Simulation summary

Q: What does r2SCAN+rVV10 give for Y6Rh5Ga [Immm]?
A: The E_form is -0.82 eV/atom.

Q: What does SOGGA give for the (110) surface of Sr3CaZn2 [P4mm] (8.1 Å film)?
A: The WF is 2.74 eV.

Q: What does r2SCAN give for Mg₂CoCu₃O₆ [Pm, No. 6]?
A: The average distance from Cu to its 4 nearest neighbors is 1.995 Å and the average distance from Co to its 4 nearest neighbors is 2.006 Å.

Task: estimate the PBEsol result for a neutral Te vacancy (V_Te) (site 2 of 2) in Ba₄SeTe₃ [Cmmm, No. 65] (32-atom cell) (remark: doubtful: the moment doesn't fit the electron count, so bands are partly filled on this k-mesh).
Answer: net spin magnetic moment per cell 1.219 μB and largest local spin magnetic moment μ_spin 0.030 μB

Task: estimate the HSE12s result for Ge₃As₂P [C2/m, No. 12].
Answer: calculated band gap 0.95 eV

Task: estimate the r2SCAN+SOC result for a substitutional Ga impurity at the Si site (Ga_Si) in BaAg₂SiSTe₃ [Cm, No. 8] (1 in 4) (remark: doubtful: it includes the strain energy of another functional's geometry).
Answer: substitutional energy -0.17 eV

Q: What does PET-MAD-S 1.6 (machine-learned potential) give for HfZr₃Pt₄Al₂Bi₂ [C2, No. 5]?
A: The compression modulus is 129 GPa.

Q: What does HSEsol give for Mg2ZnCdS4 [Cm]?
A: The calculated band gap is 3.19 eV.